- LuAl3O6 (R3): PBEsol electron effective mass m* 0.39 m₀
- AgBiF4 (R-3m), using the NaBiF4 cell parameters: LDA electron effective mass m* 0.82 m₀